DFT results

Within hybrid DFT (HSE06), a neutral Ru-on-Ti antisite (site 1 of 3) in Ti6RuAlC4 (space group P-6m2) (48-atom cell) is found to have a DOS within ~0.4 eV of EF of 0.312 states/eV per atom. Within DFT (r2SCAN), Zn replacing Mg (Zn_{Mg}) in ZrHf₂Mg (space group P4mm, no. 99) (substitution level 1/9) (remark: doubtful: the k-mesh, or the interpolation on it, may be too coarse) is found to have a length of lattice vector a of 3.130 angstrom, a length of lattice vector c of 9.103 angstrom and an average distance from the dopant site to its 12 nearest neighbors of 3.157 angstrom.